DFT results

When Zn3CdP8 (space group P1) is calculated with r2SCAN, the volume is 20.5 Å³ per atom.
We ran r2SCAN on ZrVRu2 (space group P4/mmm, No. 123) and found that its density of states within about 0.4 eV of the Fermi level is 0.899 states/eV per atom, its spin polarisation near the Fermi level is 66.46 %, its highest zone-centre vibration of the computed cell is 276.5 cm⁻¹, its largest spin moment on one atom is 1.336 μB and its energy of mixing from VRu and ZrRu in the Pm-3m structure is 96.04 meV/atom.
When PbCdSn2Se4 (space group Pmmm, No. 47) is calculated with PET-MAD-S 1.6 (machine-learned potential), the energy of formation is -0.54 eV per atom.
When BaMgCu (space group P4/nmm, No. 129) (cell parameters taken from BaMgAu) is calculated with r2SCAN, the density of states within about 0.2 eV of the Fermi level is 0.775 states/eV per atom.